Simulation summary

Calculations on a Zn atom (with a share of the trapped electrons; neighbours O at 1.91 and 1.97 Å; nearest metal Ga at 2.41 Å; 2.61 Å from the defect) at interstitial H (charge -1; as a hydroxyl; nearest metals Zn at 2.4 Å, Ga at 2.5 Å, Ga at 2.6 Å, Zn at 2.6 Å and Ga at 2.9 Å) in amorphous gallium-zinc oxide (1:1 Ga:Zn) with HSE06 on r2SCAN geometries (remark: such values missed their lab check; a learned potential made the glass; metals trap two of the electrons) yield a C_Q (e²qQ/h) of ⁶⁷Zn of 45.3 MHz and an EFG asymmetry parameter η of 0.43.

Calculations on a Zn atom (bonded to 4 O; 3.60 Å from the defect) at an O vacancy (charge 0; the missing O was bonded to 2 Ga and 1 Zn; nearest metals Ga at 1.3 Å, Ga at 1.5 Å, Zn at 2.6 Å, Zn at 3.1 Å and Zn at 3.1 Å) in amorphous gallium-zinc oxide (1:5 Ga:Zn) with DFT-r2SCAN (remark: such values missed their lab check; a learned potential made the glass) yield a C_Q (e²qQ/h) of ⁶⁷Zn of 21.5 MHz and an EFG asymmetry parameter η of 0.55.

With r2SCAN with semicore states, we obtain for a Zn atom (bonded to 4 O at 1.89 to 2.20 Å) in amorphous gallium-zinc oxide (1:2 Ga:Zn) (melt-quench model no. 5, without defects) (remark: such values missed their lab check; a learned potential made the glass) a C_Q (e²qQ/h) of ⁶⁷Zn of 29.5 MHz.

With DFT-r2SCAN, we obtain for a Zn atom (bonded to 4 O; 3.31 Å from the defect) at an O vacancy (charge +2; the missing O was bonded to 2 In and 2 Zn; nearest metals Zn at 2.0 Å, In at 2.4 Å, Zn at 2.6 Å, In at 2.9 Å and Zn at 3.3 Å) in amorphous In-Zn oxide (In:Zn = 1:5) (remark: such values missed their lab check; a learned potential made the glass) a C_Q (e²qQ/h) of ⁶⁷Zn of 18.3 MHz and an EFG asymmetry parameter η of 0.77.